Computed values

magnesium iron chromium oxide (Mg3FeCr8O16) (P1)
functional: r2SCAN+U
main component Vzz of the EFG tensor at Fe: 19.7 ×10²¹ V/m²
electric field gradient asymmetry η at the iron nucleus: 0.04

F7OV2 (Cm)
functional: r2SCAN+U+rVV10
main component Vzz of the EFG tensor at O: 4.40 ×10²¹ V/m²
electric field gradient asymmetry η at the oxygen nucleus: 0.69
modulus of the oxygen nuclear quadrupole coupling e²Qq/h: 2.73 MHz
highest O NQR frequency: 0.759 MHz

gillespite I (BaFeO10Si4)
functional: r2SCAN+U
main component Vzz of the EFG tensor at Si: -3.01 ×10²¹ V/m²
electric field gradient asymmetry η at the silicon nucleus: 0.23

GeS2 (germanium disulfide) (I-42d)
functional: r²SCAN
main component Vzz of the EFG tensor at Ge: 1.79 ×10²¹ V/m²
electric field gradient asymmetry η at the germanium nucleus: 0.00
modulus of the germanium nuclear quadrupole coupling e²Qq/h: 8.49 MHz
highest Ge NQR frequency: 1.41 MHz
main component Vzz of the EFG tensor at S: -18.1 ×10²¹ V/m²
electric field gradient asymmetry η at the sulfur nucleus: 0.65

C17H13NO (P-1)
functional: r2SCAN+rVV10
main component Vzz of the EFG tensor at O: -12.5 ×10²¹ V/m²
electric field gradient asymmetry η at the oxygen nucleus: 0.80
modulus of the oxygen nuclear quadrupole coupling e²Qq/h: 7.75 MHz
highest O NQR frequency: 2.12 MHz
main component Vzz of the EFG tensor at N: -3.88 ×10²¹ V/m²
electric field gradient asymmetry η at the nitrogen nucleus: 0.83

PdSe2 (palladium diselenide) (Cmce)
functional: r2SCAN+rVV10
main component Vzz of the EFG tensor at Se: -3.47 ×10²¹ V/m²
electric field gradient asymmetry η at the selenium nucleus: 0.74

Y-Cu-Al compound YCuAl (P-62m)
functional: r²SCAN
main component Vzz of the EFG tensor at Y: -1.57 ×10²¹ V/m²
electric field gradient asymmetry η at the yttrium nucleus: 0.95
main component Vzz of the EFG tensor at Al: 0.64 ×10²¹ V/m²
electric field gradient asymmetry η at the aluminum nucleus: 0.03
modulus of the aluminum nuclear quadrupole coupling e²Qq/h: 2.26 MHz
highest Al NQR frequency: 0.678 MHz

rubidium cerium bismuth sulfide (Rb4Ce3BiS8) (R-3m)
functional: r2SCAN+rVV10
main component Vzz of the EFG tensor at Bi: -5.17 ×10²¹ V/m²
electric field gradient asymmetry η at the bismuth nucleus: 0.00
modulus of the bismuth nuclear quadrupole coupling e²Qq/h: 52.8 MHz
highest Bi NQR frequency: 8.79 MHz

C16H12CdCl2N4O2 (C2/c)
functional: r2SCAN+rVV10
main component Vzz of the EFG tensor at Cd: 1.32 ×10²¹ V/m²
electric field gradient asymmetry η at the cadmium nucleus: 0.54
main component Vzz of the EFG tensor at O: -13.5 ×10²¹ V/m²
electric field gradient asymmetry η at the oxygen nucleus: 0.48
modulus of the oxygen nuclear quadrupole coupling e²Qq/h: 8.34 MHz
highest O NQR frequency: 2.40 MHz

yttrium nickel gold germanide (Y2Ni3AuGe4) (P-4m2)
functional: r²SCAN
main component Vzz of the EFG tensor at Y: 1.84 ×10²¹ V/m²
electric field gradient asymmetry η at the yttrium nucleus: 0.40

LaNa2S4Sb (Imma)
functional: r²SCAN
main component Vzz of the EFG tensor at La: -5.35 ×10²¹ V/m²
electric field gradient asymmetry η at the lanthanum nucleus: 0.32
modulus of the lanthanum nuclear quadrupole coupling e²Qq/h: 26.7 MHz
highest La NQR frequency: 5.66 MHz
main component Vzz of the EFG tensor at Sb: -1.34 ×10²¹ V/m²
electric field gradient asymmetry η at the antimony nucleus: 0.00

CeNiGa6 (P4/mmm)
functional: r²SCAN
main component Vzz of the EFG tensor at Ni: -0.96 ×10²¹ V/m²
electric field gradient asymmetry η at the nickel nucleus: 0.00
modulus of the nickel nuclear quadrupole coupling e²Qq/h: 3.76 MHz
highest Ni NQR frequency: 1.88 MHz

Ag3Cl6I2Tc (C2/m)
functional: r2SCAN+rVV10
main component Vzz of the EFG tensor at Tc: -1.45 ×10²¹ V/m²
electric field gradient asymmetry η at the technetium nucleus: 0.00
modulus of the technetium nuclear quadrupole coupling e²Qq/h: 4.53 MHz
highest Tc NQR frequency: 0.755 MHz
main component Vzz of the EFG tensor at I: -37.8 ×10²¹ V/m²
electric field gradient asymmetry η at the iodine nucleus: 0.58

rubidium thallium uranium iodide (RbTl2UI8) (P-1)
functional: r2SCAN+U
main component Vzz of the EFG tensor at Rb: -3.12 ×10²¹ V/m²
electric field gradient asymmetry η at the rubidium nucleus: 0.66
modulus of the rubidium nuclear quadrupole coupling e²Qq/h: 10.1 MHz
highest Rb NQR frequency: 5.39 MHz
main component Vzz of the EFG tensor at Tl: 21.4 ×10²¹ V/m²
electric field gradient asymmetry η at the thallium nucleus: 0.52

B4Ga3LaO12 (R32)
functional: r²SCAN
main component Vzz of the EFG tensor at La: -8.79 ×10²¹ V/m²
electric field gradient asymmetry η at the lanthanum nucleus: 0.00
modulus of the lanthanum nuclear quadrupole coupling e²Qq/h: 43.8 MHz
highest La NQR frequency: 9.39 MHz
main component Vzz of the EFG tensor at Ga: 1.13 ×10²¹ V/m²
electric field gradient asymmetry η at the gallium nucleus: 0.79

barium technetium hydride (BaTcH9) (P63/mmc)
functional: r²SCAN
main component Vzz of the EFG tensor at Ba: -2.97 ×10²¹ V/m²
electric field gradient asymmetry η at the barium nucleus: 0.00
modulus of the barium nuclear quadrupole coupling e²Qq/h: 16.9 MHz
highest Ba NQR frequency: 8.47 MHz
main component Vzz of the EFG tensor at Tc: 1.59 ×10²¹ V/m²
electric field gradient asymmetry η at the technetium nucleus: 0.00

C2GaHf4P (P-6m2)
functional: r²SCAN
main component Vzz of the EFG tensor at Ga: -16.5 ×10²¹ V/m²
electric field gradient asymmetry η at the gallium nucleus: 0.00
modulus of the gallium nuclear quadrupole coupling e²Qq/h: 68.3 MHz
highest Ga NQR frequency: 34.1 MHz
main component Vzz of the EFG tensor at C: 0.23 ×10²¹ V/m²
electric field gradient asymmetry η at the carbon nucleus: 0.00

SrRh3Si2 (P6/mmm)
functional: r²SCAN
main component Vzz of the EFG tensor at Sr: 7.63 ×10²¹ V/m²
electric field gradient asymmetry η at the strontium nucleus: 0.00
modulus of the strontium nuclear quadrupole coupling e²Qq/h: 56.3 MHz
highest Sr NQR frequency: 9.38 MHz
main component Vzz of the EFG tensor at Rh: 5.03 ×10²¹ V/m²
electric field gradient asymmetry η at the rhodium nucleus: 0.08

KTi2Br7 (P21/m)
functional: r2SCAN+U+rVV10
main component Vzz of the EFG tensor at K: 0.24 ×10²¹ V/m²
electric field gradient asymmetry η at the potassium nucleus: 0.16
modulus of the potassium nuclear quadrupole coupling e²Qq/h: 0.352 MHz
highest K NQR frequency: 0.177 MHz
main component Vzz of the EFG tensor at Ti: 6.17 ×10²¹ V/m²
electric field gradient asymmetry η at the titanium nucleus: 0.04

TlSe-type InGaTe2 (I4/mcm)
functional: r2SCAN+rVV10
main component Vzz of the EFG tensor at In: -0.31 ×10²¹ V/m²
electric field gradient asymmetry η at the indium nucleus: 0.00
modulus of the indium nuclear quadrupole coupling e²Qq/h: 5.75 MHz
highest In NQR frequency: 0.958 MHz
main component Vzz of the EFG tensor at Ga: -0.20 ×10²¹ V/m²
electric field gradient asymmetry η at the gallium nucleus: 0.00

SrSeBr (Cmce)
functional: r2SCAN+rVV10
main component Vzz of the EFG tensor at Br: 3.12 ×10²¹ V/m²
electric field gradient asymmetry η at the bromine nucleus: 0.57
modulus of the bromine nuclear quadrupole coupling e²Qq/h: 23.3 MHz
highest Br NQR frequency: 12.3 MHz

YZnInTe3 (Cmcm)
functional: r2SCAN+rVV10
main component Vzz of the EFG tensor at Y: 2.56 ×10²¹ V/m²
electric field gradient asymmetry η at the yttrium nucleus: 0.52
main component Vzz of the EFG tensor at Zn: -1.86 ×10²¹ V/m²
electric field gradient asymmetry η at the zinc nucleus: 0.79
modulus of the zinc nuclear quadrupole coupling e²Qq/h: 5.48 MHz
highest Zn NQR frequency: 1.50 MHz

Sr2AuGa4Al3 (P-4m2)
functional: r²SCAN
main component Vzz of the EFG tensor at Sr: 1.31 ×10²¹ V/m²
electric field gradient asymmetry η at the strontium nucleus: 0.74
modulus of the strontium nuclear quadrupole coupling e²Qq/h: 9.68 MHz
highest Sr NQR frequency: 1.54 MHz

GeNi2SbTi2 (I-42d)
functional: r²SCAN
main component Vzz of the EFG tensor at Ti: 0.57 ×10²¹ V/m²
electric field gradient asymmetry η at the titanium nucleus: 0.64
modulus of the titanium nuclear quadrupole coupling e²Qq/h: 3.42 MHz
highest Ti NQR frequency: 0.701 MHz
main component Vzz of the EFG tensor at Ni: -2.06 ×10²¹ V/m²
electric field gradient asymmetry η at the nickel nucleus: 0.95